PET-OMat-S (machine-learned potential) predicts that B2 NiAl (Pm-3m, No. 221) (remark: without LO-TO splitting) has a top optical phonon of 293 cm-1.